formula & space group & system & theory & remark & result \\
\hline
trigonal Pb$_2$SSe & P3m1, trigonal & - & SevenNet-0 (machine-learned potential) & - & lowest optical-branch frequency at the BZ center (negative for an imaginary mode) -32.13 cm^-1 \\
Hf2Zr4CO5 & P3m1 & - & SevenNet-0 (machine-learned potential) & - & heat of formation -2.13 eV/atom \\
tetragonal NbTaC$_2$ & P4/mmm, tetragonal & with the lattice vectors of TaNbN$_2$ & DFT (r2SCAN) & - & mean nearest-neighbor separation 2.203 Å; mean C-site bond distance (CN = 6) 2.204 Å \\
ScIn2GaN4 & Cmmm & +1.5% uniaxial strain along [001] & PET-OMat-S (machine-learned potential) & - & E$_{strain}$ 1.490 meV per atom; uniaxial stress (+ tensile, − compressive) 2.625 GPa \\
orthorhombic SnSiO$_4$ & Cmmm, orthorhombic & -0.75% (010) biaxial strain & DFT-PBE & - & calculated lowest direct bandgap 2.332 eV \\
orthorhombic Ru$_2$ReYSi$_2$ & Cmmm, orthorhombic & uniaxial [100] strain of -1% & SevenNet-0 (machine-learned potential) & - & E$_{strain}$ 0.663 meV per atom; uniaxial stress (+ tensile, − compressive) -1.299 GPa \\
trigonal PtSiCSn & P3m1, trigonal & with the lattice vectors of GeSiCSn & DFT (r2SCAN) & - & calculated electronic band gap 0.00 eV \\
orthorhombic YLaO$_3$ & - & - & DFT-PBEsol & doubtful & orientationally averaged effective hole mass (harmonic average) 1.696 mₑ \\
trigonal Al$_2$LuLaO$_6$ & P-3m1, trigonal & 3 GPa & DFT-PBEsol & - & orientationally averaged effective hole mass (harmonic average) 1.965 mₑ \\
MoWO$_6$ & - & sheet, biaxial in-plane strain ε = +0.8% & DFT-PBEsol & doubtful & electron affinity (EA) 6.75 eV \\
orthorhombic MgSiN2 & Pna21 & +2.4% uniaxial strain along [010], other dimensions held & PET-OMat-S (machine-learned potential) & - & E$_{strain}$ 5.496 meV per atom; uniaxial stress (+ tensile, − compressive) 6.644 GPa \\
rhombohedral GeSi$_4$ & R3m, rhombohedral & uniaxial [0001] strain of +1% & DFT-PBE & - & E$_{strain}$ 1.064 meV per atom; uniaxial stress (+ tensile, − compressive) 1.661 GPa \\